- C6H8Cl2CuN2 [C2/m, monoclinic]: r2SCAN+rVV10 carbon 2p occupation number per atom 2.8, band center ε_2p − E_VBM of occupied C states -5.43 eV, chlorine 3p occupation number per atom 5.6, band center ε_3p − E_VBM of occupied Cl states -1.69 eV
- PtTe5 [Cmmm, orthorhombic]: r2SCAN+rVV10 platinum 5d occupation number per atom 8.9, occupied Pt 5d band center relative to the Fermi level -3.64 eV, tellurium 5s occupation number per atom 1.9, occupied Te 5s band center relative to the Fermi level -11.64 eV, tellurium 5p occupation number per atom 4.0, occupied Te 5p band center relative to the Fermi level -3.51 eV